Simulation summary

We ran r²SCAN on a 2D slab of Hf1 Pt1 Se6 Sn1 and found that its CBM depth below vacuum is 4.9 eV.
When rhombohedral Au1 C1 Nb2(11-20) (space group R3m, No. 160) (t_film = 7.8 Å) is calculated with HSE06, the density of states within about 0.2 eV of the Fermi energy is 0.510 states/eV per atom.